Computed values

## a-SiO2 (4.1 OH/nm²), etch step (*O)2SiF2 + Cl2(g) → (*O)SiClF2 + *OCl (Cl2 breaking the Si-O back bond; once the site has reacted with 1 HF), at the Si that starts bonded to F at 1.57, F at 1.58, O at 1.60 and O at 1.61 Å, whose 1.60 Å bond breaks, 1.45 nm² cell
HSE06-D3(BJ)//r²SCAN+rVV10 with a CCSD(T) cluster correction results
remark: not checked against measurements; one patch of a glass that a learned potential made; one site of one small amorphous model; the surface is metastable, as it has a lower form
adsorption energy before reaction (negative if bound): -0.47 eV
reaction energy (from the separated reactants to the product): 1.21 eV